crystal	symmetry	case	theory	result
In2Pd2La	I4/mmm	-	r2SCAN meta-GGA	field gradient Vzz (La) 11.0 ×10²¹ V/m²; field gradient's asymmetry (La) 0.00; quadrupole coupling size (La) 54.9 MHz; highest NQR line (La) 11.8 MHz; field gradient Vzz (Pd) -3.77 ×10²¹ V/m²; field gradient's asymmetry (Pd) 0.00
TaZrC	Pmmn	-	r2SCAN meta-GGA	interband ε2 (3 eV) 12; interband ε2 (5 eV) 10
NaFe2Mo2O8(OH)·H2O	Cm	-	r2SCAN+U	mean Bader basin volume (Na) 8.9 Å³; mean Bader basin volume (Fe) 9.6 Å³; mean Bader basin volume (Mo) 10.7 Å³; mean Bader basin volume (O) 15.4 Å³; mean Bader basin volume (H) 1.4 Å³
BaMo2O16P4	P2_1/c	-	r2SCAN+U	elastic constant (C11) 126 GPa; elastic constant (C12) 67.2 GPa; elastic constant (C13) 45.0 GPa; elastic constant (C22) 138 GPa; elastic constant (C23) 50.7 GPa; elastic constant (C33) 109 GPa
SrPt4Ga2Al	R-3m	-	r2SCAN meta-GGA	interband ε2 (3 eV) 7.8; interband ε2 (5 eV) 5.8
Au3Sn2Sb	C2/c	119Sn Mössbauer spectrum	r2SCAN meta-GGA	isomer shift against CaSnO3 or SnO2 (Sn) 2.37 mm/s; quadrupole splitting (Sn) 0.89 mm/s; field gradient Vzz (Sn) -10.2 ×10²¹ V/m²; field gradient's asymmetry (Sn) 0.52
Zr4Sc2C3S3	C2/c	-	HSE06 hybrid DFT	computed band gap 0.00 eV
Hf2NiIr	P21/m	-	r2SCAN meta-GGA	absorption of a small sphere in water (400 to 700 nm) 15 μm²/μm³; absorption of a small sphere in water (700 to 1350 nm) 4.8 μm²/μm³
Ni2FeW	I-4m2	-	r2SCAN meta-GGA	states at Fermi level with spin-orbit coupling 0.87 per eV per atom; cohesive energy with spin-orbit coupling 5.23 eV/atom
Ni6Mg3Si5	Pmmn	-	r2SCAN meta-GGA	unscreened plasma energy of free electrons 3.67 eV; least unscreened plasma energy over polarisations 2.85 eV; lowest plasmon 18.45 eV; plasmonic quality −ε1/ε2 at 633 nm 0.17; sunlight absorbed by an opaque piece 39 %; daylight through a 10 nm film 31 %
CrU2Se6	P21/c	-	r2SCAN meta-GGA	field gradient Vzz (Cr) 2.06 ×10²¹ V/m²; field gradient's asymmetry (Cr) 0.28; quadrupole coupling size (Cr) 7.48 MHz; highest NQR line (Cr) 3.79 MHz
ZrGeTe4	Cmc2_1	-	r2SCAN+rVV10	electron mass (along a) 0.33 m_e; electron mass (along c) 0.43 m_e; electron mass (along b) 0.50 m_e